First-principles data

a collision-limit estimate on ωB97M(2)//PBE0-D3(BJ) gives the gas-phase reaction W(O)Et4 → W(O)Et3 + Et (remark: not checked against measurements) a log10 of the upper-bound first-order rate constant (s⁻¹) in the high-pressure limit at 200 °C of 0.5, a log10 of the upper-bound first-order rate constant (s⁻¹) in the high-pressure limit at 300 °C of 4.1 and a log10 of the upper-bound first-order rate constant (s⁻¹) in the high-pressure limit at 400 °C of 6.7.
rev-vdW-DF2//r²SCAN+rVV10 gives the reaction S(g) → S(surface) on initially bare Ru(0001), after adsorbing 1.3 S per nm² (0.76 nm² cell) (remark: r2SCAN+rVV10 missed its lab check) an integral reaction energy at this coverage, averaged from zero coverage of -5.95 eV.
PBEsol ΔSCF on r²SCAN+rVV10 geometries predicts that an N atom (in a molecule with no bond to the surface; bonded to N and C) of intact adsorbed benzotriazole on amorphous SiO2 with a surface Si-CH3 density of 4.1 nm⁻² (coverage 0.69 per nm²) (remark: not checked against measurements; one small patch, and a learned potential made the glass) has a core-level N 1s binding-energy shift (relative to N bonded to N and C in gaseous benzotriazole) of -1.32 eV.
PBE0-D3(BJ) predicts that the gas-phase reaction Co(Me-amd)2 → Co(Me-amd) + Me-amd (Me-amd: N,N'-dimethylacetamidinato) (remark: a ground state's spin is unsure) has a shortest Co-N distance to the leaving group in the reactant geometry of 2.016 angstrom, a largest Co-N separation between the centre and the leaving ligand in the reactant of 2.020 angstrom, a summed Wiberg-Mayer bond order to the departing ligand of 0.68, a q_Bader(LG), reactant (LG = leaving group) of -0.62 e and a D_e (frozen fragment geometries) of 432 kJ/mol.
DFT (r2SCAN) predicts that a Ga atom (neighbours O at 1.87, 1.88, 1.95 and 1.97 Å; nearest metal Ga at 2.87 Å; 1.78 Å from the defect) at an O vacancy (charge +1; the missing O was bonded to 3 Ga; nearest metals Ga at 1.8 Å, Ga at 1.8 Å, Ga at 2.0 Å, Ga at 3.3 Å and Ga at 3.5 Å) in amorphous In-Ga oxide (In:Ga = 1:5) (remark: a learned potential made the glass; this form is never the stable one in HSE06) has a s-projected atomic spin population (PAW sphere) of 0.009 electrons, an on-site p spin magnetisation within the PAW radius of 0.015 electrons and a n_d↑ − n_d↓ in the atom's PAW sphere of 0.007 electrons.
a collision-limit estimate on ωB97M-V//PBE0-D3(BJ) gives the gas-phase reaction ZrCl3(OCH2CF3) → ZrCl3 + OCH2CF3 (remark: not checked against measurements) a log10 of the upper-bound first-order rate constant (s⁻¹) in the high-pressure limit at 200 °C of -33.7, a log10 of the upper-bound first-order rate constant (s⁻¹) in the high-pressure limit at 300 °C of -24.4 and a log10 of the upper-bound first-order rate constant (s⁻¹) in the high-pressure limit at 400 °C of -17.9.
PBEsol ΔSCF on r²SCAN+rVV10 geometries gives a C atom (in C3CoNO4; bonded to O and Co; one of 3 alike) of reacted Co(CO)3(NO) (inserted into a surface Si-Si bond) on Si(100)-(2×1), with one H on each dimer atom (coverage 0.85 per nm²) (remark: not checked against measurements; other products may be lower; less sure, as electrons probably drifted into a level that the hole pulls down) a binding-energy shift ΔE_b of the C 1s photoemission peak, taking C attached to both O and Co in gas-phase Co(CO)3(NO) as zero of -2.36 eV.
rev-vdW-DF2 gives Zr on W's site beside O on Se's site in free-standing monolayer 2H-WSe2 (remark: such values missed their lab check) a charge-state transition level (0/1-) referenced to the VBM of 0.52 eV, a charge-state transition level (0/1-) under the CBM of 1.08 eV, a defect level ε(0/-1) with respect to the vacuum level of -4.79 eV, a charge-state transition level (1-/2-) referenced to the VBM of 1.46 eV, a charge-state transition level (1-/2-) under the CBM of 0.14 eV and a defect level ε(-1/-2) with respect to the vacuum level of -3.86 eV.
r²SCAN + T-matrix and Boltzmann transport predicts that a tantalum atom occupying a gallium lattice site (Ta_Ga) in beta-gallium sesquioxide (octahedral Ga site, charge +2, no free-carrier scattering, 1e20 defects/cm³, averaged over directions) (remark: this method missed its lab check on dopants that give free carriers) has a lattice thermal conductivity κ_L at room temperature in the mass-only approximation for defect scattering of 15.9 W/(m K).
ωB97M-V//ωB97X-D3(BJ) gives the gas-phase dissociative electron attachment e⁻ + CoMe(CO)3 → Co(CO)3 + CH3⁻ (remark: not checked against measurements; the double hybrid and the other functionals disagree; a ground state's spin is unsure) a minimum energy thermochemically required for the reaction at 0 K of 1.55 eV.
RPBE on rescaled r²SCAN geometries gives a freestanding nanowire (growth direction [100], diameter 0.95 nm) of cubic RhAl (rhodium aluminide) [Pm-3m] (16 atoms per repeat, as Al8Rh8, 300 K, current along the wire) (remark: not checked against measurements) a ballistic conductance at E − E_F = -0.2 eV of 8.80 G₀, a ballistic conductance at E − E_F = -0.1 eV of 8.27 G₀, a ballistic conductance at E − E_F = +0.1 eV of 6.09 G₀ and a ballistic conductance at E − E_F = +0.2 eV of 5.10 G₀.
TASK on r²SCAN geometries predicts that SnO2 (P42/mnm) with Ta on 6.25% of the Sn sites (1.7×10²¹ cm⁻³) (periodic array of neutral dopants, at the undoped r2SCAN lattice, no spin-orbit coupling) (remark: the same calculation in HSE06 missed its lab check; the band is ill-defined, so it's taken as rigid; the Fermi level is uncertain; dopant states pin the Fermi level, so the carrier count is an estimate) has an ε_F − ε_v of 4.098 eV and a blue shift of the absorption edge of 1.646 eV.
DFT (r2SCAN) gives a manganese atom occupying a gallium lattice site (Mn_Ga) in wurtzite gallium mononitride [P63mc] a Q_Bader(Mn), q = +2 of 1.69 e, a Q_Bader(Mn), q = +1 of 1.63 e, a Q_Bader(Mn), q = 0 of 1.51 e and a Q_Bader(Mn), q = -1 of 1.30 e.
a collision-limit estimate on ωB97M-V//PBE0-D3(BJ) with Lindemann falloff predicts that the gas-phase reaction Rh(acac)(cod) → Rh(cod) + acac (acac: acetylacetonate, cod: 1,5-cyclooctadiene) (remark: not checked against measurements) has a log₁₀ k_ub (s⁻¹), upper bound at T = 300 °C and p(N2) = 100 Pa of -16.3.
RPBE gives the Si adatom on Mo/Si-terminated A15 Mo3Si(211) (ideal cut, lowest-energy termination) (remark: the same calculation in r2SCAN missed its lab check on pure metals' adatoms; this ideal face wouldn't be stable in equilibrium) a migration barrier perpendicular to [01-1] of 0.98 eV.
ωB97M(2) with measured sublimation enthalpies predicts that the reaction Rh(hfac)(CO)2(g) + 1/2 Si2H6(g) → Rh(s) + SiH3OC(CF3)(CHC(CF3)(O))(g) + 2 CO(g) (hfac: hexafluoroacetylacetonate) (remark: the same calculation in ωB97M-V missed its lab check) has a reaction enthalpy at 298 K of 0.23 eV.
RPBE on r²SCAN geometries predicts that interstitial Ru in IrO2 [P42/mnm] (remark: not checked against measurements) has a solution energy of Ru relative to bulk Ru of 4.76 eV.
optB88-vdW//r²SCAN+rVV10 gives an inhibitor layer of benzoic acid (bound by PhCOOH → C7H5O2* + ½ H2) on bare Cu(111) (1.48 nm² cell) (remark: r2SCAN+rVV10 missed its lab check on layers' densities and losses) a saturation coverage, until sites run out or further molecules gain over 0.6 eV less than the first of 5.4 molecules per nm².
DFT (PBEsol) predicts that silicon atoms randomly occupying titanium lattice sites in cubic TiN (titanium(III) nitride) [Fm-3m] (2.9 per 100 lattice sites, or 6% of the Ti sites) has a theoretical density of 5.45 g cm⁻³ and a ΔV/V_0 vs. the defect-free crystal with equal site count (uncertainty ≥ 0.5 percentage points) of -0.8 %.
DFT (r2SCAN) gives an O atom (bonded to 3 In and 1 Zn; 2.61 Å from the defect) at an O vacancy (charge +2; the missing O was bonded to 2 In, 1 Ga and 1 Zn; nearest metals In at 2.3 Å, In at 2.3 Å, Zn at 2.5 Å, Ga at 2.9 Å and In at 3.3 Å) in amorphous indium gallium zinc oxide with an atomic ratio of In:Ga:Zn = 5:1:3 (remark: not checked against measurements; a learned potential made the glass; the structure isn't a minimum in HSE06; includes a lasting rearrangement of the glass; without the cell's charged background, about 0.2 eV higher per unit of positive charge; with the core hole its sign may differ) an initial-state oxygen 1s core-electron binding energy minus its mean value in the film without defects of 0.05 eV and an initial-state O 1s core-level shift (CLS) from the same atom's binding energy in the pristine structure of 0.20 eV.
r²SCAN+rVV10 gives SiH(NMe2)3 adsorbed on hydroxylated monoclinic HfO2(-111), with 2.3 terminal OH, 2.3 bridging OH and 2.3 H2O per nm² (coverage 0.76 per nm², intact) a shortest H-Hf bond length between adsorbate and surface of 2.59 angstrom, a shortest hydrogen bond donated by surface O-H groups, H···N distance of 1.77 angstrom, a largest Si-N bond length change upon adsorption of 0.032 angstrom and a largest C-N bond length change upon adsorption of 0.021 angstrom.
hybrid DFT (HSE06) predicts that interstitial F in HfZrO4 [P21] (an ordered alloy, with the pure elements as reservoirs) (remark: a lower state may be missing; the guest may have taken a host atom's site; not checked against measurements) has a formation energy (charge +3, Fermi level at VBM) of -3.13 eV, a formation energy (charge +2, Fermi level at VBM) of -2.77 eV and a formation energy (charge +1, Fermi level at VBM) of -2.23 eV.
LAK ΔSCF on r²SCAN geometries gives a hydroxyl's O at interstitial H (charge +1) in amorphous indium gallium zinc oxide with an atomic ratio of In:Ga:Zn = 4:1:1 (remark: a learned potential made the glass; some sites aren't minima in HSE06; some sites include a lasting rearrangement of the glass) a 1-sigma scatter of the oxygen 1s core-electron binding energy shift (ΔCEBE) across 16 sites of 0.42 eV.
r²SCAN with semicore states predicts that an O atom (bonded to 1 In, 1 Ga and 1 Zn at 1.84 to 2.10 Å) in amorphous indium gallium zinc oxide with an atomic ratio of In:Ga:Zn = 4:2:3 (defect-free, quenched sample 4) (remark: such values missed their lab check; a learned potential made the glass) has a C_Q(¹⁷O) of 4.54 MHz.
harmonic transition-state theory on optB88-vdW//rev-vdW-DF2 predicts that the reaction Ta(NH)F3* → Ta(HF)NF2* on N-terminated ε-TaN(10-11) (remark: the same calculation in rev-vdW-DF2 missed its lab check on barriers; a lower path, on which other bonds change too, may exist; the barrier may be too low, as DFT didn't follow the whole path; a much lower path may exist) has a 200 °C forward rate constant, log10(k/s⁻¹) of -11.4, a 300 °C forward rate constant, log10(k/s⁻¹) of -7.0, a 400 °C forward rate constant, log10(k/s⁻¹) of -3.9 and a log₁₀ of the backward rate constant k_b (s⁻¹) at 300 °C of 6.8.
r²SCAN+rVV10 gives a top In atom (originally bonded to 3 O and 3 F) carrying 2 Cl (the surface has 2 F fewer) on fluorinated (111) facet of bixbyite In2O3 carrying 3.4 F per square nanometre (1.78 nm² cell) (remark: a state may be metastable) a net Bader charge on the In atom of 1.91 e, a Σq_Bader over the ligands of -1.24 e, an In atom outward displacement of 0.03 angstrom, a smallest bond length linking the indium atom to the surface of 2.10 angstrom and a N_b(In–surface), remaining of 4.
r²SCAN-D4//PBE0-D3(BJ) predicts that the gas-phase reaction BCl(OiPr)2 → BCl(OiPr) + OiPr (remark: not checked against measurements) has a bond-breaking enthalpy at 298 K of 530.4 kJ/mol.
hybrid DFT (HSE06) gives a C dangling bond (backed by three Si) with added NH2 near the interface of SiO2 on the polar faces of 4H-SiC (0.9 Å into the 4H-SiC from interface 2, the C face, (000-1), of 4H-SiC against SiO2) (remark: one site in one model) an integrated spin density in charge state +1 of 1 μB and a maximum Hirshfeld spin moment on a single atom (N), charge state +1 of 0.43 μB.
DFT (PBEsol) gives polar orthorhombic (Pca21) Hf0.5Zr0.5O2 with Cd on 9.38% of the cation sites and compensating vacancies on 4.69% of the O sites (stress-free, one quasi-random Zr15Hf14Cd3O61 cell) (remark: the polar phase is strongly distorted; a more distorted form of the stress-free polar phase is lower; linear only in small fields) an average clamped static dielectric constant of 30.9, a long-axis (a) static dielectric constant, strain-clamped of 23.7, a static dielectric constant along b at fixed strain of 29.8 and a polar-axis (c) static dielectric constant, strain-clamped of 39.2.
r²SCAN-D4//ωB97X-D3(BJ) predicts that the HfI4···Si(OH)(OSiH3)3 reactant complex leading to Hf(OSi(OSiH3)3)I3 and HI in the gas phase (singlet; second reactant: a molecular model of a lone silanol; surface modeled: silica) (remark: not checked against measurements) has an enthalpy minus the summed enthalpies of the isolated reactants, all at 298 K of -60.9 kJ/mol.
DFT (r2SCAN) predicts that an yttrium atom occupying a scandium lattice site (Y_Sc) in monoclinic ordered Sc0.125Al0.875N [Cm] (an ordered alloy) has a nearest-neighbor Y-N distance (charge state +1) of 2.13 angstrom and a magnitude of the Y displacement from its lattice site for defect charge +1 of 0.13 angstrom.
ωB97M-V/SMD//B3LYP-D4 gives the aqueous cleavage of the Si-O bond of SiF-O at a corner of the cage Si4O6, whose other corners bear H (a cluster model of SiO2) by F⁻ (3 further explicit waters, etchant at 1 mol/L, associative path) (remark: this method missed its lab check; in ωB97M-V/SMD it lies below a neighboring minimum, so is no barrier from that side) a Gibbs free energy of the first transition state (Si-F bond formation) relative to the separated reactants at 25 °C of 36.1 kJ/mol.